Simulation summary

At the r2SCAN+U level, sarcopside-type nickel orthophosphate shows a crystal density of 4.38 g/cc and a decomposition energy (negative if stable) of -31 meV/atom. At the r2SCAN meta-GGA level, Nb2VC2 (R-3m) shows a crystal density of 7.21 g/cc, a decomposition energy (negative if stable) of 89 meV/atom, an atomization energy per atom of 7.11 eV atom⁻¹ and a density of states at the Fermi level of 0.38 per eV per atom. According to r2SCAN meta-GGA, ordered RhIn0.75Al0.25 (P4/mmm) has a crystal density of 10.39 g/cc, a decomposition energy (negative if stable) of 16 meV/atom, an atomization energy per atom of 4.73 eV atom⁻¹ and a density of states at the Fermi level of 0.28 per eV per atom. According to r2SCAN+rVV10, C2S7Cl6 (P-1) has a crystal density of 2.07 g/cc, a decomposition energy (negative if stable) of 95 meV/atom and an atomization energy per atom of 3.09 eV atom⁻¹. According to r2SCAN meta-GGA, Y3Zr2N4 (C2/m) has a crystal density of 6.09 g/cc, a decomposition energy (negative if stable) of 42 meV/atom, an atomization energy per atom of 6.50 eV atom⁻¹ and a density of states at the Fermi level of 0.29 per eV per atom. At the r2SCAN meta-GGA level, LaZrTa3O11 (P6322) shows a crystal density of 7.30 g/cc, a decomposition energy (negative if stable) of 3 meV/atom and an atomization energy per atom of 7.44 eV atom⁻¹. At the r2SCAN+rVV10 level, AgSn4Se8 (R-3m) shows a crystal density of 5.95 g/cc, a decomposition energy (negative if stable) of 2 meV/atom, an atomization energy per atom of 3.36 eV atom⁻¹ and a density of states at the Fermi level of 0.16 per eV per atom. According to r2SCAN meta-GGA, Y3Au4Zn2 (Amm2) has a crystal density of 10.51 g/cc, a decomposition energy (negative if stable) of 9 meV/atom, an atomization energy per atom of 4.01 eV atom⁻¹ and a density of states at the Fermi level of 0.58 per eV per atom. At the r2SCAN+rVV10 level, Sr3SnCl8 (I4/mmm) shows a crystal density of 3.32 g/cc, a decomposition energy (negative if stable) of 25 meV/atom and an atomization energy per atom of 4.13 eV atom⁻¹. According to r2SCAN meta-GGA, cubic Laves phase HfCr2 has a crystal density of 9.96 g/cc, a decomposition energy (negative if stable) of 85 meV/atom, an atomization energy per atom of 4.36 eV atom⁻¹ and a density of states at the Fermi level of 0.43 per eV per atom. When HfCr2 (C14, P63/mmc) is measured, the density is 10.2 g/cm³. At the r2SCAN+rVV10 level, LiMgAs (P4/nmm) shows a crystal density of 2.97 g/cc and an atomization energy per atom of 3.03 eV atom⁻¹. At the r2SCAN meta-GGA level, Th2PdSi3 (Fmmm) shows a crystal density of 8.67 g/cc, a decomposition energy (negative if stable) of -40 meV/atom, an atomization energy per atom of 5.92 eV atom⁻¹ and a density of states at the Fermi level of 0.31 per eV per atom.